DFT results

ordered Hg0.5Cd0.5S (space group Cm); PET-OMat-S (machine-learned potential); volume: 27 Å³/atom